Simulation summary

1. reaction Rh(acac)(cod)* → Rh(cod)* + acac* on Rh(211) precovered with 5.6 CH3 per nm², 1.78 nm² cell, acac: acetylacetonate, cod: 1,5-cyclooctadiene: rev-vdW-DF2 (remark: the barrier may be too high, as the path starts above the reactants' lowest state; DFT didn't follow the whole path) Rh-O bond length in the transition state (breaking bond) 2.41 Å, transition-state imaginary-mode wavenumber with immobile slab atoms, sign dropped 45 cm⁻¹, total net Bader charge of the adsorbed species in the TS geometry -0.26 e, E_ZPE(TS) − E_ZPE(IS) 0.01 eV